compound; symmetry; system; theory; remark; result
Pca2₁ HfO₂ with 6.25% Ti on the cation sites; -; uniform switching with polar-spacer interchange, (001) film, ε_biax = -2%, one quasirandom Hf₃₀Ti₂O₆₄ cell; DFT-LDA; not checked against measurements; "polarization reversal barrier 81.9 meV per formula unit; energy of the switched state referenced to the as-built state, dopants staying on the same sites 0.0 meV per formula unit; Psp (half the switching charge along c) 63.6 μC/cm2"
amorphous indium-zinc oxide (5:1 In:Zn); -; "In atom (neighbours O at 2.09, 2.13, 2.18, 2.25 and 2.32 Å; nearest metal Zn at 3.34 Å; 2.73 Å from the defect) at an O vacancy (charge +2; the missing O was bonded to 4 In and 1 Zn; nearest metals Zn at 2.2 Å, In at 2.5 Å, In at 2.6 Å, In at 2.7 Å and In at 2.8 Å)"; HSE06 ΔSCF on r2SCAN geometries; "not checked against measurements; a learned potential made the glass; without the cell's charged background, about 0.2 eV higher per unit of positive charge"; ΔEB(In 3d) with respect to the pristine-film In average 0.50 eV
the aqueous cleavage of the Si-O bond of Si(CH2SiH3)(OH)2-OSiH3 (a cluster model of a low-k film or a silane's monolayer) by HF with H3O⁺; -; 3 further explicit waters, etchant at 1 mol/L, its parts already together, an alternative to the lowest path found, associative path; r2SCAN-D4/SMD//B3LYP-D4; this method missed its lab check; overall free-energy barrier ΔG‡ (25 °C, largest climb from the reactants or any earlier minimum) 64.1 kJ mol⁻¹
clean p(2×2)-reconstructed Si(100) surface with asymmetric dimers; -; gain peak (mostly the umbrella of CH3 bonded to Si) in the infrared difference spectrum (after less before, reacting groups only, field normal to the surface, 20 cm-1 line width) of the step SiMe3Cl → SiMe3* + Cl*, simulation cell of 1.2 nm²; r2SCAN+rVV10; the product may have lower forms; ω_harm 1249 cm⁻¹
cluster of 5 Au atoms on Mo(110); -; lowest-energy structure found, unreacted with the surface; DFT (PBEsol); the same calculation in r2SCAN+rVV10 missed its lab check; "island binding energy per atom with respect to well-separated adatoms (> 0 if bound) 0.12 eV; energy per atom relative to the bulk metal -0.45 eV; Eb/n relative to isolated gas-phase atoms (positive = bound) 4.19 eV; fragmentation energy into adsorbed clusters of 3 and 2 atoms 0.24 eV"
gas-phase reaction AsMe3 + NH3 → AsMe2(NH2) + CH4; -; -; PBE0-D3(BJ); -; "magnitude of the imaginary frequency at the transition state 404 cm⁻¹; breaking N-H bond length in the transition state 1.069 angstrom; breaking As-C bond length in the transition state 2.547 angstrom; RTS(C-H) for bond formation 1.804 angstrom; RTS(As-N) for bond formation 2.048 angstrom"
dried a-SiO₂ with strained, exposed Si sites and 1.4 free OH/nm²; -; reaction O-H* + GeCl4 → O-GeCl3* + HCl, in-plane cell area 1.45 nm², pressure of the gas 10 Pa; transition-state theory on r2SCAN+rVV10; "this method missed its lab check on sticking probabilities; one patch of a glass that a learned potential made; the slab has a lower form"; "Arrhenius activation energy of the surface reaction starting from the adsorbed state at 250 °C 0.98 eV; lg(A/s⁻¹) for the forward reaction of the adsorbed reactant, T = 250 °C 11.6; log10 of the rate constant from the adsorbed state in s⁻¹ at 250 °C 2.1; log10 of the rate constant of the reverse reaction in s⁻¹ at 250 °C 3.1; log10 of the reaction probability per surface collision at 250 °C -9.5"
underdense amorphous InGaZnO₄ of density 4.75 g/cm³; -; "O atom (bonded to 2 In, 1 Ga and 1 Zn; 3.13 Å from the defect) at an O vacancy (charge 0; the missing O was bonded to 3 In; nearest metals In at 1.7 Å, In at 1.9 Å, In at 2.0 Å, Zn at 3.1 Å and Zn at 3.4 Å)"; r2SCAN meta-GGA; "not checked against measurements; a learned potential made the glass; with the core hole its sign may differ"; "O 1s binding energy shift in the initial-state approximation, relative to the O mean in the pristine film 0.17 eV; defect-induced initial-state shift in the O 1s binding energy of the same atom -0.06 eV"
gaseous Zn(Me-amd)⁺; -; singlet, cation of: (N,N'-dimethylacetamidinato)zinc; ωB97X-D3(BJ); -; "distance between the central Zn atom and a coordinating N atom 1.935 angstrom; angle N-Zn-N 71 deg"
the gas-phase oxidative addition RhCl(CO)2 + CH3OH → RhH(CH3O)Cl(CO)2; -; -; ωB97X-D3(BJ); -; "activation entropy at 298 K and 1 bar relative to the separated reactants on the singlet surface -171.9 J/(mol K); zero-point energy correction to the activation enthalpy from separated reactants (singlet pathway) -5.7 kJ mol⁻¹"
the gas-phase reaction AlMe2(NEtMe) → AlHMe2 + MeN=CHMe; -; -; CCSD(T)//PBE0-D3(BJ); not checked against measurements; reaction enthalpy at 298 K 167.9 kJ mol⁻¹
orthorhombic TiSi (titanium monosilicide); Pnma; off-stoichiometric, +0.2 at.% Ti; PBEsol + transition-state theory with r2SCAN vibrations; "the same calculation in r2SCAN missed its lab check on diffusion in compounds; leaves out a mechanism that could be faster; a lower path may exist"; "local Arrhenius slope at 300 °C, as an activation energy, of the net-transport (not tracer) diffusivity of Si in the a direction 2.93 eV; log₁₀(Da / cm² s⁻¹) for net Si transport at 100 °C (non-tracer) -43.3; log₁₀(Da / cm² s⁻¹) for net Si transport at 300 °C (non-tracer) -29.4; log₁₀(Da / cm² s⁻¹) for net Si transport at 400 °C (non-tracer) -25.6"
4-layer stack of H-MoTe2 in AbA BcB CaC AcA stacking; -; anion positions in capital letters, lowest atomic plane first; r2SCAN+rVV10; not checked against measurements; "ΔV (electrostatic potential averaged over atomic sites, layer 2 − layer 1, counted from the bottom) -44.8 mV; net electron transfer from layer 1 to the overlying layer 2 1.44 ×10¹² cm⁻²; ΔV (electrostatic potential averaged over atomic sites, layer 3 − layer 2, counted from the bottom) -51.2 mV; net electron transfer from layer 2 to the overlying layer 3 1.55 ×10¹² cm⁻²; ΔV (electrostatic potential averaged over atomic sites, layer 4 − layer 3, counted from the bottom) -7.8 mV; net electron transfer from layer 3 to the overlying layer 4 0.11 ×10¹² cm⁻²"
CH₃O adsorbate on Mo₅Si₃(110), Si-terminated; -; -; rev-vdW-DF2; -; "net charge of the adsorbed species by Bader analysis -0.56 e; work function change upon adsorption at one adsorbate per 1.01 nm² -0.38 eV; highest-frequency harmonic mode of the adsorbate 3001 cm⁻¹"
pristine (101̄0) facet of β-phase Si₃N₄; -; "C atom (in CH3; bonded to 3 H, and to Si of the surface) of reacted AlMe2Cl (split into CH3Al (on N), CH3 (on Si) and Cl (on Si)), coverage = 0.76/nm2"; PBEsol ΔSCF on r2SCAN+rVV10 geometries; "not checked against measurements; other products may be lower"; ΔBE(C 1s) vs. C bonded to 3 H and Al in AlMe2Cl(g) 0.10 eV
β-gallia; C2/m; N interstitial, charge +2, spin 1/2, about C1 symmetry, nucleus: Ga with 4 O at 1.83 to 1.89 Å, 2.86 Å from the atom with the most spin; HSE06 hybrid DFT; the isotropic part lacks core polarization; "A_iso(⁶⁹Ga) -8.41 MHz; ⁶⁹Ga anisotropic hyperfine parameter b (A∥ = a + 2b) 0.97 MHz"